Simulation summary

cubic Y2O3 (Ia-3), Ge on Y's site, charge +1, on the Y site with 6 O at 2.25 to 2.33 Å, atom: Y with 6 O at 2.21 to 2.54 Å, 4.0 Å from the defect | r²SCAN | Bader charge of Y (ground state) 2.20 e | change in the Bader charge of Y (from the perfect crystal) 0.00 e
Y interstitial in a-SiO2, net charge +1, mean of the cells | r²SCAN (remark: a learned potential made the glass) | Bader charge of Y (at the transition state of migration) 1.85 e | net spin moment (at the transition state of migration) 0 μB | distance from Y to its nearest atom (at the transition state of migration) 2.09 Å | strain energy of the glass (at the transition state of migration) 6.54 eV
yttrium interstitial in methylated silica glass (SiCOH) with two methyls per three silicon atoms, charge state +2, averaged over the lowest-energy site in each cell | r²SCAN (remark: the glass is a bond-switching model) | Bader charge of Y 1.74 e | net spin moment 1 μB
an extra Y atom in amorphous Si4O5N2, charge 0, mean over cells' lowest sites | r²SCAN (remark: a learned potential made the glass; an electronic state is unsure) | Bader charge of Y 1.66 e | net spin moment 1 μB